crystal & space group & system & method & mean distance to the nearest neighbour [Å] & distance between the film's outermost nuclei [Å] & shortest distance between two atoms [Å] \\
\hline
Mg$_2$YPd$_4$Al intermetallic & R$\bar{3}$m & (11$\bar{2}$0) slab, 9.0 Å film & r²SCAN & 2.642 & 7.115 & 2.578 \\
thallium gold iodide (TlAuI$_6$) & C2/m & (1 0 0) slab, 14.7 Å film & r²SCAN & 2.797 & 12.86 & 2.579 \\
alpha-Hf(0001) surface & - & 12.5 Å film & r²SCAN & 3.028 & 9.851 & 2.994 \\
BaPt4B4 & I4/m & (001) surface, 5.3 Å film & r²SCAN & 2.193 & 4.144 & 2.039 \\